{"compound": "F-precovered Mo(110) (7.1 F per nm²) with adsorbed Si2H6", "system": "slab cell with a surface area of 1.12 nm²", "method": "rev-vdW-DF2", "remark": "the layer rearranges into a higher form than its reference, and a lower one may exist; an adsorbate has partly split; an adsorbed state may be short-lived; it may split as it lands", "d_min(Si–Mo), adsorbate Si to surface Mo [Å]": 2.52, "d_min(H–Mo), adsorbate H to surface Mo [Å]": 1.83, "longest Si-H bond length in the adsorbate [Å]": 1.72, "silicon–silicon bond length in the adsorbate [Å]": 2.80}